First-principles data

Ge(110) covered by YNi | r²SCAN | interface energy -1.40 J/m²
R-3c AlF3(01-12) on Fm-3m TaN(100) | r2SCAN+rVV10 (remark: an idealized interface; this method failed its lab check) | inverse interface capacitance with frozen ions -0.2 m²/F | added equivalent oxide thickness with frozen ions -0.1 Å
monolayer Mo0.5W0.5Te2 stacked on monolayer MoSeS | r2SCAN+rVV10 with HSE06 band edges | electron barrier from the lower sheet into the upper 0.630 eV
Fm-3m Pt(111) on R-3 ZnSnF6(01-12) | r2SCAN+rVV10 | shortest distance across 2.45 Å | interface dipole -0.17 eV